Simulation summary

Calculations on the step in which adsorbed Rh(CH2CHCH2)3 and adsorbed O react to give adsorbed Rh(CH2CHCH2)2 and adsorbed CH2CHCH2O on Rh(111) with rev-vdW-DF2 (remark: this method puts whole depositions too far uphill) yield a ΔE of reaction with adsorbates at infinite separation of -1.78 eV. Calculations on a shorted capacitor of wurtzite Al0.75Sc0.25N (0001) between Ta-ended TaN(111) electrodes (8 cation planes thick, ordered alloy with zigzag chains of the rarer cation, rock-salt TaN strained to fit the film, abrupt single-domain model, at the interface that the polarization points away from) with r2SCAN+rVV10 (remark: not checked against measurements; an electrode reconstructed) yield a 2D density of N(film)···Ta(electrode) close contacts of 11.1 per nm², a smallest interatomic separation between film-side N and electrode-side Ta of 2.04 Å, an average length of interfacial contacts between N atoms of the film and Ta atoms of the electrode of 2.07 Å, a 2D density of Al(film)···Ta(electrode) close contacts of 25.1 per nm², a smallest interatomic separation between film-side Al and electrode-side Ta of 3.03 Å and an average length of interfacial contacts between Al atoms of the film and Ta atoms of the electrode of 3.22 Å. Calculations on a surface Hf atom (bonded to 6 O and H, and to C of the adsorbate; 1.5 Å below the adsorbate-free surface's top heavy atom) beside intact adsorbed HfCp(NMe2)3 on bare monoclinic HfO2(-111) (coverage 0.76 per nm²) with PBEsol ΔSCF on r2SCAN+rVV10 geometries (remark: its lab check passed, but had no case like this; less sure for a transition metal in a compound) yield a XPS chemical shift of Hf 4f7/2 from the substrate component of -0.02 eV. With DFT-r2SCAN, we obtain for Cu segregated to the (21-31) twin boundary in hexagonal close-packed Ru (areal solute density 1.07 atoms/nm²) (remark: this method missed its lab check) a most negative segregation energy among the sites, from the most stable site in bulk Ru (negative = attractive) of -0.70 eV. With DFT-r2SCAN, we obtain for In (space group I4/mmm) (r2SCAN structure) a v_F (Fermi-surface average) of 17.1 ×10⁵ m/s. Calculations on oxygen vacancy in amorphous mixed Ga–Zn oxide, metal ratio Ga:Zn = 1:1 (average of 3 sites, O surrounded by 2 Ga + 2 Zn) with DFT-HSE06 (remark: a learned potential made the glass; not checked against measurements; the RPA puts such levels lower in energy) yield a (+2/0) transition level below the conduction band of 0.58 eV, an energy separation E_C − E_T for the +2/0 transition, each charge state having made any downhill hop of 0.06 eV and a (+2/0) level depth below E_C, both charge states fixed at one site of 0.58 eV. Calculations on the reaction O-H* + Ru(tmm)(CO)3 → O-Ru(CO)3(tmm·H)* (Ru(tmm)(CO)3 = tricarbonyl(trimethylenemethane)ruthenium) at a full inhibitor layer of butyl(dimethylamino)dimethylsilane (bound by SiMe2(nBu)(NMe2) + H* → SiC6H15* + C2H7N; 2.1 per nm²) on amorphous SiO2 with 4.1 OH per nm² (1.45 nm² cell) with optB88-vdW//r2SCAN+rVV10 (remark: not checked against measurements; one patch of a glass that a learned potential made; the slab has a lower form) yield an energy change of reaction from isolated reactants to adsorbed products of -0.03 eV. Calculations on the gas-phase reaction Ta(NEt2)5 + H2S → Ta(NEt2)4(SH) + HNEt2 with transition-state theory on PBE0-D3(BJ) (remark: not checked against measurements; the barrier from the reactants' complex may be much higher) yield a log10 of the pseudo-first-order rate constant in s⁻¹ at 100 Pa of co-reactant and 200 °C of -2.0, a log10 of the pseudo-first-order rate constant in s⁻¹ at 100 Pa of co-reactant and 300 °C of -1.4 and a log10 of the pseudo-first-order rate constant in s⁻¹ at 100 Pa of co-reactant and 400 °C of -1.0. With DFT-HSE06, we obtain for a Rh interstitial defect in β-silicon nitride (space group P63/m, No. 176) (global-minimum configuration found for each charge state) (remark: not checked against measurements) a charge-state +1 relaxation volume, Fermi level pinned to the valence band edge of 2.9 Å³ and a relaxation volume ΔV_rel of the +1 charge state, Fermi energy at the conduction band edge of 5.1 Å³. Calculations on H2O2 adsorbed on Cl-terminated Si(100)-(2×1) with one Cl per dimer atom (molecular adsorption, coverage 0.85 nm⁻²) with RPBE-D3//r2SCAN+rVV10 (remark: not checked against measurements; at best metastable, as a reacted form is lower in r2SCAN+rVV10) yield an electronic adsorption energy ΔE_ads, exothermic negative of 0.08 eV. Calculations on the zinc–silver neutral-atom pair in isolation (lowest electronic state found, head-on collision, vs. center-of-mass energy) with scalar-relativistic LDA (remark: not checked against measurements) yield a r_min at 1 eV of 1.904 Å, a r_min at 3 eV of 1.777 Å, a r_min at 10 eV of 1.574 Å, a r_min at 30 eV of 1.352 Å, a r_min at 100 eV of 1.096 Å and a r_min at 300 eV of 0.853 Å. With DFT-r2SCAN, we obtain for an In atom (neighbours O at 2.06, 2.07, 2.28, 2.29 and 2.40 Å; nearest metal Ga at 3.21 Å; 1.85 Å from the defect) at an O vacancy (charge +2; the missing O was bonded to 1 In, 1 Ga and 1 Zn; nearest metals In at 1.9 Å, Zn at 2.0 Å, Ga at 2.5 Å, Ga at 3.1 Å and Ga at 3.3 Å) in InGaZnO4 (amorphous, quench rate = 270 K/ps) (remark: such values missed their lab check, which had only other elements; a learned potential made the glass) a ¹¹⁵In quadrupolar coupling constant C_Q of -323 MHz and a η (EFG) of 0.53.